Calculations on Sb substituting for Mg (next to 1 S and 3 Te) in Mg3S2Te in P3m1 (1 in 12) with r²SCAN yield a ΔE_sub of 3.88 eV.

With HSE06, we obtain for MgZnSe2 in R3m a calculated minimum direct energy gap of 2.774 eV.

With r²SCAN, we obtain for GaAlPSb in R3m a N(E) within ~0.4 eV of EF of 0.032 states/eV per atom.

Calculations on the (010) facet of YScIn₂N₄ in Cm (d_slab = 8.3 Å) with PBE yield an ionization potential of 3.88 eV.

With rSCAN, we obtain for a neutral O vacancy (V_O) (site 1 of 2) in ScSi₂TaO₈ in I-4m2 (36-atom supercell, elemental reference states) (remark: doubtful: it includes the strain energy of another functional's geometry) a formation energy E_f of 6.20 eV.

Calculations on Bi₂NbVO₈ in I-4m2 with LDA+U yield a mh* (harmonic average over directions) of 0.713 m_0 and a mixing energy relative to BiVO₄ and BiNbO₄ in the I41/amd structure of 2.411 meV atom⁻¹.

With PBEsol, we obtain for the (100) surface of GeZrO4 in Cmmm (6.6 Å film) (remark: doubtful: it includes the strain energy of another functional's geometry) a surface energy of 0.75 J/m2.

With MACE-MPA-0 (machine-learned potential), we obtain for the (11-20) surface of InGaAl3As5 in R3m (8.2 Å film) a surface energy of 0.55 J/m2.

With revPBE+D3(BJ), we obtain for a nanosheet of CuSe (copper monoselenide) in P4/nmm (1 layer thick) (remark: doubtful: it includes the strain energy of another functional's geometry) a formation energy of 0.25 eV per atom.

With PBEsol, we obtain for the (010) facet of W₃Mo in Cmmm (d_slab = 4.5 Å) a calculated band gap of 0.00 eV.

Calculations on Br substituting for S in Ga4TeSe2S in P3m1 (1 in 4) with r2SCAN+D3(BJ) (remark: doubtful: the moment doesn't fit the electron count, so bands are partly filled on this k-mesh) yield a net spin magnetisation per cell of 0.666 μB and a largest atomic spin magnetic moment of 0.039 μB.

Calculations on the (0001) facet of β-silicon nitride (d_slab = 7.3 Å) with WC yield a CBM depth below vacuum of 4.00 eV. Experiment gives Si3N4 (amorphous) an electron affinity of 2.1 eV.

With r²SCAN, we obtain for 1T-PtSSe (remark: doubtful: it includes the strain energy of another functional's geometry) a formation energy of -0.41 eV per atom.

Calculations on Sb substituting for S in Cu2STe in P4mm (12.5% Sb) with r2SCAN+D4 yield a N(E) within ~0.4 eV of EF of 0.479 states/eV per atom.

Calculations on the (11-20) facet of GaAlN₂ in R3m (d_slab = 7.8 Å) with PBEsol yield a surface energy of 2.19 J/m2.

Calculations on CoAgAl₂ in P4/mmm with PBEsol yield a N(E) within ~0.4 eV of EF of 0.373 states/eV per atom, a DOS spin polarization near EF of 2.92 % and a largest atomic spin magnetic moment of 0.537 μB.